First-principles data

Crystal & Space group & System & Theory & D(E) averaged from about 0.4 eV below to about 0.4 eV above E_F [states/eV per atom] \\
\hline
AuInLaPd & No. 160 & lithium-for-gold substitution, substituted fraction x = 1/8 & HSE06 & 0.498 \\
CoHfSi & No. 62 & tungsten-for-hafnium substitution, doped with 25% tungsten & AM05 & 0.603 \\